optB88-vdW gives Au3Cu (Pm-3m) a ΔEf of -0.03 eV/atom. In experiments on Au3Cu (phase not stated), the formation enthalpy is -16.1 kJ/mol, or -0.0417 eV/atom (298 K).
PET-OMat-S (machine-learned potential) predicts that Ti3PtSi4 (Pm, no. 6) has a ΔEf of -0.59 eV/atom.
PET-OMAD-S (machine-learned potential) predicts that Ag3I2Br (P-6m2, no. 187) has a ΔEf of -0.25 eV/atom.
rev-vdW-DF2 gives CdSnS2 (P-6m2, no. 187) a ΔEf of -0.36 eV/atom.
LDA predicts that Tl2ClI (Amm2, no. 38) has a ΔEf of -0.97 eV/atom.
r2SCAN+rVV10 gives AlBN2 (P-6m2) (remark: doubtful: it includes the strain energy of another functional's geometry) a ΔEf of -0.60 eV/atom.
GGA-PBEsol predicts that InGaSb2 (P3m1, no. 156) has a ΔEf of -0.07 eV/atom.
r2SCAN+rVV10 predicts that MgP2H8 (P-3m1, no. 164) (remark: doubtful: it includes the strain energy of another functional's geometry) has a ΔEf of 0.44 eV/atom.
GGA-PBEsol gives TaHfC2 (P-6m2, no. 187) a ΔEf of -0.24 eV/atom.
GGA-PBE gives InAl3O6 (Pm) a ΔEf of -2.36 eV/atom.
MACE-MPA-0 (machine-learned potential) predicts that Ag2PdSn (Pm, no. 6) has a ΔEf of -0.18 eV/atom.
r²SCAN gives Nb4CN3 (P3m1, no. 156) (P3m1 configuration, 12% heteroatomic pairs) a ΔEf of -0.99 eV/atom.
PET-OMAD-S (machine-learned potential) predicts that Ca2ZnH6 (I4/mmm, no. 139) has a ΔEf of -0.40 eV/atom.
PW91 predicts that HfTiV2O8 (P2, no. 3) (remark: doubtful: it includes the strain energy of another functional's geometry) has a ΔEf of -2.88 eV/atom.
GGA-PBEsol gives Hg2Zn2As2BrCl (P3m1, no. 156) a ΔEf of -0.27 eV/atom.
LDA gives HfTe2 (P-3m1, no. 164) (remark: doubtful: it includes the strain energy of another functional's geometry) a ΔEf of -0.82 eV/atom.
GGA-PBE gives LiNiO6I (P312, no. 149) (remark: doubtful) a ΔEf of -0.75 eV/atom.
PW91 predicts that Sc3InN4 (Cmmm, no. 65) (remark: doubtful: it includes the strain energy of another functional's geometry) has a ΔEf of -1.36 eV/atom.
GGA-PBEsol predicts that AuCd (P-6m2, no. 187) has a ΔEf of -0.11 eV/atom. As measured, AuCd (phase not stated) has a formation enthalpy of -9.28 kcal/mol (298.15 K).
rev-vdW-DF2 predicts that YGa3Al2N6 (Cm, no. 8) has a ΔEf of -1.03 eV/atom.
r2SCAN+rVV10 predicts that SnMoCl4 (P2/m, no. 10) (remark: doubtful: it includes the strain energy of another functional's geometry) has a ΔEf of -0.92 eV/atom.
GGA-PBEsol predicts that TaMoN2 (Imm2, no. 44) (remark: doubtful: it includes the strain energy of another functional's geometry) has a ΔEf of -0.96 eV/atom.
revPBE gives SrCaZr2O6 (P4/mmm, no. 123) (remark: doubtful: it includes the strain energy of another functional's geometry) a ΔEf of -3.25 eV/atom.
WC gives NbW3CN3 (P3m1) (remark: doubtful: it includes the strain energy of another functional's geometry) a ΔEf of -0.48 eV/atom.
rVV10 gives Ca2BiTaO6 (Pmm2, no. 25) a ΔEf of -2.56 eV/atom.
optB88-vdW predicts that WMoS3Se (P3m1, no. 156) has a ΔEf of -0.92 eV/atom.
optB88-vdW gives WMoN2 (P63/mmc, no. 194) a ΔEf of -0.46 eV/atom.
PBEsol+D3 gives In3P2As (Cm, no. 8) (Cm configuration, 44% heteroatomic pairs) a ΔEf of -0.20 eV/atom.
MACE-MPA-0 (machine-learned potential) predicts that MgZn4CdSe6 (C2) has a ΔEf of -0.79 eV/atom.
GGA-PBE predicts that ScAlO3 (R3c, no. 161) has a ΔEf of -3.21 eV/atom.
GGA-PBEsol gives SnSi2 (P6/mmm, no. 191) a ΔEf of 0.35 eV/atom.
LAK gives Co3NiCu3Zn (P-6m2) (remark: doubtful: it includes the strain energy of another functional's geometry) a ΔEf of 0.13 eV/atom.